tetragonal HgCu2I4 | DFT (PBE) | ΔH_f -0.34 eV/atom